Calculated properties

Q: What does transition-state theory on ωB97M-V//r2SCAN+rVV10 give for tetrakis(dimethylamido)hafnium adsorbed on a full inhibitor layer of (dimethylamino)trimethylsilane (bound by SiMe3(NMe2) + H* → SiC3H9* + C2H7N; 3.9 per nm²) on amorphous Ta2O5 with 4.7×10¹⁴ OH/cm² (supercell area of 1.27 nm²) (remark: not checked against measurements; one patch of a glass that a learned potential made; the slab has a lower form; with estimated vibrations)?
A: The log10 of the rate constant of molecular desorption in s⁻¹ (150 °C) is 10.8 and the log10 of the rate constant of molecular desorption in s⁻¹ (250 °C) is 12.4.